With GGA-PBEsol, we obtain for trigonal Al<sub>3</sub>P<sub>2</sub>As (P3m1, No. 156) (external pressure of 4 GPa) a static dielectric constant of 10.6.
With GGA-PBEsol, we obtain for monoclinic Au<sub>5</sub>Ni<sub>4</sub> (C2/m, No. 12) (non-spin-polarized) (remark: doubtful) a density of states N(E) averaged over approximately E<sub>F</sub> ± 0.4 eV of 1.612 states/eV per atom.
With HSE, we obtain for monoclinic Pb<sub>5</sub>ZnSe<sub>6</sub> (C2/m, No. 12) a computed bandgap energy of 1.10 eV.
Calculations on tetragonal Nb<sub>3</sub>Fe<sub>2</sub>Ni (I4/mmm, No. 139) with SevenNet-l3i5 (machine-learned potential) yield a frequency of the lowest Γ-point optical mode (negative values denote imaginary frequencies) of -81.58 1/cm.